Calculated properties

Fe2Ga2S5 (P-3m1), two-dimensional crystal, 2 monolayers by r2SCAN+rVV10 (remark: not the ground state) -> magnetic moment 0.89 μB/atom